| Compound | Space group | System | Functional | Remark | Isotropic ¹¹⁹Sn hyperfine coupling a [MHz] | Axial ¹¹⁹Sn hyperfine coupling b (A∥ = a + 2b) [MHz] |
|---|---|---|---|---|---|---|
| rutile SnO₂ | P4₂/mnm | Sn vacancy paired with Sb on the Sn site, charge -2, spin 1/2, about C1 symmetry, nucleus: Sn with 6 O at 1.93 to 2.12 Å, 2.09 Å from the atom with the most spin | hybrid DFT (HSE06) | not fully relaxed; the isotropic part lacks core polarization | 156 | 6.22 |